| formula | space group | case | functional | calculated smallest direct gap [eV] | experiment |
|---|---|---|---|---|---|
| monoclinic SrGaH5 | #4 | - | evGW0@r2SCAN | 5.484 | - |
| Cs3Tl2InO6 | C2/m | - | DSH | 3.466 | - |
| monoclinic SrPb5Te6 | #12 | +4.5% (010) biaxial strain | HSE06 | 1.492 | - |
| monoclinic ZnTeO4 | #13 | +3.6% (010) biaxial strain | r2SCAN+D3(BJ)-ATM+SOC | 1.405 | - |
| orthorhombic ordered Ga0.5Al0.5As0.5Sb0.5 | #25 | - | r2SCANh | 1.093 | - |
| tetragonal Rb2CdGeS4 | #82 | - | LDA | 2.081 | - |
| monoclinic dizinc titanate | #12 | constrained to the Zn2HfO4 lattice | DD-RSH-CAM | 5.006 | unstrained Zn2TiO4 (cubic inverse spinel, Fd-3m): optical gap = 3.56 eV (direct Tauc plot, phase assigned within multiphase powder, diffuse reflectance Tauc plot) |
| Al4Se3S | Cm | - | r2SCAN+D4 | 1.878 | - |